Simulation summary

BaPuTiO$_6$ (P$\bar{3}$1c, trigonal) / r2SCAN shifted to the HSE06 gap / ordinary refractive index at 589 nm 2.28 / refractive index n in the crystallographic c direction at λ = 589 nm 1.96
Zr4CuAl (P4/mcc) / r2SCAN / bulk modulus of elasticity 99.8 GPa